Calculated properties

Crystal & Theory & Remark & Result \\
\hline
cubic GaN(100)/tetragonal GeO₂(100) interface & r²SCAN+rVV10 & - & work of separation 3.12 J/m²; shortest distance across 1.81 Å; interface dipole 0.86 eV \\
orthorhombic BaCO₃(001)/rhombohedral MoS₂(0001) interface & r²SCAN+rVV10 & - & work of separation 0.29 J/m²; shortest distance across 3.18 Å; interface dipole -0.40 eV \\
orthorhombic LaBO₃(101)/sillenite-type Bi₁₂SiO₂₀(100) interface & r²SCAN+rVV10 & - & work of separation 0.94 J/m²; shortest distance across 2.18 Å; interface dipole -0.56 eV \\
Fd-3m LaRu2(111) on P63/mmc Ti2AlC(0001) & r²SCAN+rVV10 & - & work of separation 3.02 J/m²; shortest distance across 2.55 Å; contact potential -2.04 eV \\
NaCl-type LiI(100)/cubic InAs(100) interface & r²SCAN+rVV10 & - & work of separation 0.53 J/m²; shortest distance across 2.72 Å; interface dipole -0.37 eV \\
full-Heusler Co₂FeSi(110)/cubic SrTiO₃(110) interface & r²SCAN+rVV10 & this method failed a lab check: work of separation & work of separation 1.36 J/m² \\
tetragonal AlInAs₂(100) [zincblende (110)]/orthorhombic BaPdS₂(110) interface & r²SCAN+rVV10 & - & work of separation 0.59 J/m²; shortest distance across 2.43 Å; interface dipole 1.90 eV \\
cubic ZnSe(110)/M'-type GdTaO₄(001) interface & r²SCAN+rVV10 & - & work of separation 0.57 J/m²; shortest distance across 1.96 Å; interface dipole 0.52 eV \\
trigonal BaMg₂P₂(0001)/monoclinic Bi₂Se₃O₁₀(110) interface & r²SCAN+rVV10 & - & work of separation 0.99 J/m²; shortest distance across 1.98 Å; interface dipole -0.60 eV \\
tetragonal AgInSe₂(101)/tetragonal AgInS₂(101) interface & r²SCAN+rVV10 & - & work of separation 1.07 J/m²; shortest distance across 2.48 Å; interface dipole -0.28 eV \\
tetragonal CdGeAs₂(110)/tetragonal AgGaSe₂(110) interface & r²SCAN+rVV10 & - & work of separation 1.15 J/m²; shortest distance across 2.41 Å; interface dipole -0.24 eV \\
MgF₂(110)/Cu(001) interface & r²SCAN+rVV10 & this method failed a lab check: a work of adhesion's change between two substrates & work of separation 0.58 J/m²; work of adhesion (at most twice the metal's surface energy) 0.58 J/m²; contact angle 136 degrees \\
bilayer NiPS3 & r²SCAN+rVV10 & this method failed a lab check: work of separation & work of separation 0.278 J/m² \\
R3m BaTiO3(11-20) on I-42d ZnSnP2(110) & r²SCAN+rVV10 & - & work of separation 1.14 J/m²; shortest distance across 2.09 Å; interface dipole -1.93 eV \\
Fm-3m ZrN(100) on I4/mcm Fe2B(001) & r²SCAN+rVV10 & - & work of separation 2.98 J/m²; shortest distance across 1.54 Å; contact potential -3.34 eV \\
rhombohedral TlBiS₂(0001)/cubic CdS(111)A interface & r²SCAN+rVV10 & - & work of separation 0.41 J/m²; shortest distance across 2.68 Å; interface dipole -0.60 eV \\
tetragonal Ti₄O₅(001)/CsCl-type HoMg(111) interface & r²SCAN+rVV10 & - & work of separation 2.07 J/m²; shortest distance across 2.21 Å; contact potential -0.76 eV \\
polar orthorhombic hafnia-type HfO₂(110)/TiN(001) interface & r²SCAN+rVV10 & this method failed a lab check: a work of adhesion's change between two substrates & work of separation 1.56 J/m²; work of adhesion (at most twice the metal's surface energy) 1.56 J/m²; contact angle 97 degrees \\
rhombohedral B(112̄0)/tetragonal InGaP₂(100) [zincblende (110)] interface & r²SCAN+rVV10 & - & work of separation 2.03 J/m²; shortest distance across 1.98 Å; interface dipole -0.86 eV \\
Ccce AuSn4(010) on I41/amd Mo2N(001) & r²SCAN+rVV10 & - & work of separation 1.91 J/m²; shortest distance across 2.46 Å; contact potential 0.70 eV \\
1T-PtTe₂(0001)/tetragonal Ni₃P(110) interface & r²SCAN+rVV10 & - & work of separation 1.21 J/m²; shortest distance across 2.44 Å; contact potential -0.35 eV \\
Pm-3m HfRu(110) on I41/amd TiO2(101) & r²SCAN+rVV10 & this method failed a lab check: work of separation & work of separation 2.13 J/m² \\
R-3m PdCoO2(0001) on P6/mmm LaCu2(0001) & r²SCAN+rVV10 & - & work of separation 5.07 J/m²; shortest distance across 2.22 Å; contact potential 5.13 eV \\
Fm-3m CeO2(111) on C2/m Gd3BiO3(20-1) & r²SCAN+rVV10 & - & work of separation 1.77 J/m²; shortest distance across 2.19 Å; interface dipole -0.27 eV \\